r2SCAN on HSE06 geometries gives N on O's site next to Zn on In's site in bixbyite In2O3 (Ia-3) (charge +3, spin 1/2, on the In site with 6 O at a mean 2.19 Å, about C1 symmetry, nucleus: In with 6 O at 2.12 to 2.31 Å, 3.39 Å from the atom with the most spin) a quadrupole coupling eQVzz/h of ¹¹⁵In of 167 MHz and a net spin on the atom (in its Voronoi cell) of 0.007 electrons.